NH2/NH-terminated β-Si3N4(0001) (6.0 NH2 nm⁻², 6.0 NH nm⁻²), band of the C-H stretch of CH3 bonded to N (the lower in wavenumber of 2 such; 2 modes per cell) at the reacting site after the step N-H* + SiMe3(NMe2) → N-SiMe2(NMe2)* + CH4, 1.5 nm² per periodic cell by r2SCAN+rVV10 (remark: not checked against measurements; the product may have lower forms) -> per-cell infrared absorption intensity for light polarized normal to the surface 120 km/mol
amorphous SiO2 with 4.1 OH per nm², band of the O-H stretch of hydrogen-bonded OH bonded to Mo and Si (one mode per cell) at the reacting site before the step O-H* + O-MoCl4* → (O)2MoCl3* + HCl (earlier: MoCl5 binds at O-H and loses Cl as HCl), 1.5 nm² cell by PBEsol (remark: not checked against measurements; one small patch, and a learned potential made the glass) -> per-cell infrared absorption intensity for light polarized normal to the surface 5.0 km/mol
Si(110) slab with H atoms on the remaining surface sites, band of the Si-H stretch of SiH bonded to three Si (one mode per cell) at the reacting site after the step NH3(g) → NH2* + H* (at two bonded surface atoms (bare Si and bare Si)), 1.3 nm² per periodic cell by PBEsol (remark: not checked against measurements; the product may have lower forms) -> per-cell infrared absorption intensity for light polarized normal to the surface 7.1 km/mol
hydrogen-covered 2×1 germanium (001) surface, band of the bend of H bonded to two Ge (mixed with the bend of GeH bonded to two Ge; the lower in wavenumber of 2 such; one mode per cell) at the reacting site after the step H* + H* → H2(g) (with both atoms from the first of two neighbouring top atoms that aren't dimerised (GeH-H and GeH-H); each site atom also has an outer H), 2.6 nm² per periodic cell by rev-vdW-DF2 (remark: not checked against measurements; the product may have lower forms) -> per-cell infrared absorption intensity for light polarized normal to the surface 0.0 km/mol
hydroxylated α-Al2O3(0001), with 15.3 bridging OH per nm², band of the antisymmetric Mo-F stretch of F bonded to Mo (mixed with the skeletal bend at Al bonded to six O; one mode per cell) at the reacting site after the step O-H* + O-MoF5* → (O)2MoF4* + HF (earlier: MoF6 binds at O-H and loses F as HF), 1.4 nm² cell by rev-vdW-DF2 (remark: not checked against measurements; the product may have lower forms; less sure, as it couples to atoms that were held) -> per-cell infrared absorption intensity for light polarized normal to the surface 0.1 km/mol
H:Si0.5Ge0.5(100)-2×1 with both atoms of every dimer singly H-terminated, band of the rock of CH3 bonded to N (mixed with the antisymmetric deformation of CH3 bonded to N; the highest in wavenumber of 3 such; 3 modes per cell) at the reacting site after the step Si-H* + Hf(NMe2)4 → Si-Hf(NMe2)3* + HNMe2, 1.2 nm² per periodic cell by rev-vdW-DF2 (remark: not checked against measurements; one random arrangement of the alloy; the product may have lower forms) -> per-cell infrared absorption intensity for light polarized normal to the surface 11 km/mol
hydroxylated monoclinic HfO2(001), with 7.6 bridging OH per nm², band of the skeletal bend at Hf bonded to three Cl and three O (mixed with the bend of OH bonded to three Hf; antisymmetric Hf-O stretch of O bonded to three Hf; one mode per cell) at the reacting site after the step O-H* + HfCl4 → O-HfCl3* + HCl, 1.1 nm² cell by PBEsol (remark: not checked against measurements; the product may have lower forms; less sure, as it couples to atoms that were held; rough, from few k-points) -> I_IR per cell (in-plane, x + y) 650 km/mol
clean Ru(0001), band of the symmetric Mo-O stretch of O bonded to Mo and Ru (one mode per cell) at the reacting site after the step MoO2Cl2 → MoO2Cl* + Cl*, 1.0 nm² per periodic cell by PBEsol (remark: not checked against measurements; the product may have lower forms) -> per-cell infrared absorption intensity for light polarized normal to the surface 0.8 km/mol
hexagonal La2O3(0001) hydroxylated to 10.0 OH groups per nm², band of the bend of OH bonded to three La (the 2nd highest in wavenumber of 6 such; one mode per cell), 1.2 nm² per periodic cell by r2SCAN+rVV10 (remark: not checked against measurements; one of several forms of this termination) -> per-cell infrared absorption intensity for light polarized normal to the surface 2.2 km/mol
hydroxylated MgO(111), with 13.1 bridging OH per nm², band of the symmetric Hf-Cl stretch of Cl bonded to Hf (mixed with the motion of the slab's own bonds; one mode per cell) at the reacting site after the step O-H* + HfCl4 → O-HfCl3* + HCl, 0.9 nm² cell by PBEsol (remark: not checked against measurements; the product may have lower forms; less sure, as it couples to atoms that were held) -> per-cell infrared absorption intensity for light polarized normal to the surface 40 km/mol